DFT results

PBE run on GeBi2Te4, substitutional Cd on the Bi site (site 2 of 2) in a sheet, 1 out of 8 (remark: doubtful) finished: E_vac − EF = 4.9 eV